{"formula": "Cr3MnGaAl", "sg": "P4mm", "xc": "PET-OMat-S (machine-learned potential)", "V/N [Å3/atom]": 12.4}
{"formula": "In2GaPSb2", "sg": "Imm2", "xc": "DFT (PBE)", "V/N [Å3/atom]": 30.7}